Simulation summary

gas-phase reaction Al(NH2)Cl2 + NH3 → Al(NH2)2Cl + HCl | ωB97X-D3(BJ) | ΔS_rxn at 298 K and 1 bar -2.1 J/(mol K) | ZPE contribution to the enthalpy of reaction -9.7 kJ/mol
exchange reaction Nb(CH3)Cl4(g) + Al(CH3)3(g) → Nb(CH3)2Cl3(g) + Al(CH3)2Cl(g) | ωB97X-D3(BJ) | ΔS_rxn at 298 K and 1 bar 0.7 J/(mol K) | ZPE contribution to the enthalpy of reaction 2.7 kJ/mol
gas-phase reaction RuHCl3 + H2 → RuH2Cl2 + HCl | ωB97X-D3(BJ) (remark: a ground state's spin is unsure) | ΔS_rxn at 298 K and 1 bar 37.5 J/(mol K) | ZPE contribution to the enthalpy of reaction 5.0 kJ/mol
gas-phase protolysis Ta((CH3)3CN)(N(CH3)2)3 + HI → Ta((CH3)3CN)(N(CH3)2)2I + HN(CH3)2 | ωB97X-D3(BJ) | ΔS_rxn at 298 K and 1 bar 27.4 J/(mol K) | ZPE contribution to the enthalpy of reaction 17.7 kJ/mol